Calculated properties

## LiAgGa (space group P-6m2)
r²SCAN results
B$_{0}$: 62 GPa

## γ-As$_{2}$Rh$_{2}$Sr, (103)-oriented surface
r²SCAN results
WF: 3.90 eV

## MgNSr (space group Cmcm)
r²SCAN results
V/N: 22.6 Å^3/atom

## HfN$_{3}$Sc$_{2}$ (space group P-3m1)
PBEsol results
smallest principal value of the phonon-limited resistivity tensor at 300 K with spin-orbit coupling (SOC): 11.10 micro-ohm cm
resistivity anisotropy ρ$_{max}$/ρ$_{min}$ with SOC: 1.37
Ziman electron-phonon resistivity at 77 K with SOC: 0.68 micro-ohm cm
temperature coefficient of resistivity (TCR) due to electron-phonon scattering at 300 K, including spin-orbit interaction: 0.498 % per K
Drude momentum relaxation time at T = 300 K including spin–orbit interaction: 13.8 fs
PBEsol+SOC intraband plasma frequency: 5.39 eV

## Nd$_{2}$PbSe$_{8}$Si$_{2}$ (space group Cc)
r2SCAN+rVV10 results
B$_{0}$: 42 GPa

## Mg$_{3}$S$_{4}$Zn (space group Pmn2$_{1}$)
r²SCAN results
rigidity modulus: 23 GPa
elastic modulus (E): 62 GPa

## AgInS$_{4}$Zn$_{2}$ (space group I-4)
HSE06 with spin-orbit coupling where it matters, over all directions results
electron effective mass m*: 0.20 m₀

## H$_{6}$MnO$_{6}$Ra$_{2}$ (space group P2$_{1}$/c)
HSE06, on the structure from r2SCAN+U, of the electrons alone, at long wavelengths results
optical birefringence: 0.010
refraction index: 1.731

## Ni$_{5}$Sc$_{6}$ (space group Immm), (011)-oriented surface, non-spin-polarized
r²SCAN results
specific surface energy: 1.47 J m⁻²

## CoCrSi (space group Pnma), (101)-oriented surface
r²SCAN results
specific surface energy: 2.32 J m⁻²

## Al$_{13}$Fe$_{3}$ (space group R3c)
r²SCAN results
density: 3.77 g/cc
signed distance to the hull of all other phases (positive above): 15 meV/atom
atomisation energy per atom: 3.95 eV per atom
electronic DOS g(E$_{F}$): 0.42 per eV per atom

## LaMg4Cu (space group P-62m)
r²SCAN results
E$_{form}$: -0.13 eV per atom

## AgCs$_{2}$Zn$_{2}$ (space group R-3m)
r2SCAN+rVV10 results
density: 4.15 g/cc
signed distance to the hull of all other phases (positive above): 54 meV/atom
atomisation energy per atom: 1.59 eV per atom
electronic DOS g(E$_{F}$): 0.64 per eV per atom

## AlBBaO$_{4}$ (space group R3)
HSE06, of the electrons alone, at long wavelengths results
optical birefringence: 0.026
refraction index: 1.667

## HoFe2Si2 (space group I4/mmm)
r2SCAN+DMFT at 600 K with a fixed double counting, paramagnetic, with an assumed rate for phonons results
ρ(T = 600 K) calculated within DMFT: 99 micro-ohm cm

## BaCu$_{2}$Sn$_{2}$ (space group C2/m)
r2SCAN+rVV10 results
intermediate-to-maximum principal plasma frequency ratio: 0.93
total solar absorptance of a smooth, flat surface: 49 %
daylight transmittance at a film thickness of 10 nm: 27 %
negative of the ratio of the real to the imaginary part of the permittivity at 633 nm: 0.00
reflectivity at 633 nm: 48 %
reflectance contrast between polarisations at 633 nm: 10 points

## As$_{3}$Be$_{2}$Ge$_{2}$P (space group C2), (30-1)-oriented surface
r2SCAN+rVV10 results
specific surface energy: 1.15 J m⁻²

## Cd3In2S6 (space group R3)
DD-r2SCANH with spin-orbit coupling results
calculated VBM–CBM gap: 2.78 eV

## AgTe$_{2}$Y (space group P-42$_{1}$m)
r2SCAN+rVV10 results
E$_{form}$: -1.08 eV per atom

## SrLa5Bi6 (space group C2/m)
r2SCAN+rVV10 results
total magnetic moment per atom: 0.00 Bohr magnetons per atom

## GeZr$_{2}$ (space group I4/mcm), (211)-oriented surface
r²SCAN results
specific surface energy: 1.94 J m⁻²

## S$_{2}$Zr$_{5}$ (space group C2/c)
r²SCAN results
rigidity modulus: 47 GPa
elastic modulus (E): 124 GPa

## STeW (space group P-3m1)
strained cells' stresses (r2SCAN+rVV10) results
longitudinal elastic modulus (AMSET input): 78 GPa

## HIPbSe (space group P6$_{3}$mc)
r2SCAN+rVV10 results
calculated E$_{g}$ (direct): 2.76 eV

## CrFeMgO$_{4}$ (space group Imma)
r²SCAN results
E$_{form}$: -2.32 eV per atom

## La$_{7}$Pt$_{5}$ (space group C2/m)
r²SCAN results
total magnetic moment per atom: 0.00 Bohr magnetons per atom

## Nb$_{4}$O$_{12}$Sr$_{3}$ (space group Im-3), temperature: 300
HSE06 results
four-phonon scattering fraction for heat-carrying phonons at 300 K (BTE, HSE06): 13.7 %

## SnIrSe (space group P21/c)
r²SCAN results
density: 10.59 g/cc
signed distance to the hull of all other phases (positive above): 11 meV/atom
atomisation energy per atom: 4.76 eV per atom

## AuKSn (space group Pnma)
r²SCAN results
total magnetic moment per atom: 0.00 Bohr magnetons per atom

## δ′-NTi$_{2}$
linear response in r2SCAN results
λ$_{ep}$: 0.34

## Al$_{2}$S$_{2}$Se$_{2}$Zn (space group C2)
r2SCAN+rVV10 results
largest eigenvalue of κ$_{lat}$ (r2SCAN, phonon BTE, T = 300 K): 12.03 W/m-K

## AlCsF$_{4}$ (space group P-62m)
r²SCAN results
rigidity modulus: 24 GPa
elastic modulus (E): 60 GPa